formula  space group  system  theory  result
AgAuIn4  P4/mmm, No. 123  lattice fixed to that of NiAuIn4  HSEsol+SOC  DOS within ~0.2 eV of EF 0.307 states/eV per atom
Ba2CuAuO4  P4/mmm, No. 123  -3% (100) biaxial strain, out-of-plane dimension fixed  PBEsol+D3(BJ)  DOS within ~0.2 eV of EF 0.630 states/eV per atom; highest spin moment of any atom 0.001 μ_B
Ti2NiAu  P4mm, No. 99  (100) biaxial strain, ε = -2.4%  DFT-HSE06  DOS within ~0.2 eV of EF 0.492 states/eV per atom; mean Fermi speed 4.064 10⁵ m/s; total energy per atom referenced to zero strain 11.03 meV atom⁻¹; mean in-plane normal stress in the tension-positive convention -4.900 GPa
Nb2Pd  P4/nmm  on the lattice of V2Pd  vdW-DF-cx  DOS within ~0.2 eV of EF 0.708 states/eV per atom
Ta5W4  P-3m1, No. 164  -  DFT-HSE06  DOS within ~0.2 eV of EF 0.649 states/eV per atom
BaCu2Si2N  I4/mmm  -  DFT-r2SCAN  DOS within ~0.2 eV of EF 0.294 states/eV per atom
YAu2Al  Fm-3m  on the lattice of YAu2In  mBEEF  DOS within ~0.2 eV of EF 0.422 states/eV per atom; mean Fermi speed 8.372 10⁵ m/s
TiMo3  P4/mmm, No. 123  -  DFT (LDA)  DOS within ~0.2 eV of EF 0.730 states/eV per atom; mean Fermi speed 5.966 10⁵ m/s; total energy with respect to the Immm structure 32.56 meV atom⁻¹
AuAgCu  I4mm, No. 107  -  SOGGA11  DOS within ~0.2 eV of EF 0.302 states/eV per atom; mean Fermi speed 10.43 10⁵ m/s
Mg2Zn3Al  R-3m, No. 166  (0001) biaxial strain, ε = -0.8%  DFT-HSE06  DOS within ~0.2 eV of EF 0.257 states/eV per atom; total energy per atom referenced to zero strain 0.899 meV atom⁻¹; mean in-plane normal stress in the tension-positive convention -1.001 GPa
cubic Laves phase CaRh2  -  -  DFT-r2SCAN  DOS within ~0.2 eV of EF 1.014 states/eV per atom
fluorite-type CoSi2  Fm-3m, No. 225  -3% [111] uniaxial strain  DFT-HSE06  DOS within ~0.2 eV of EF 0.262 states/eV per atom; mean Fermi speed 9.552 10⁵ m/s; total energy per atom referenced to zero strain 9.692 meV atom⁻¹; longitudinal stress in uniaxial tension (+) or compression (−) -8.443 GPa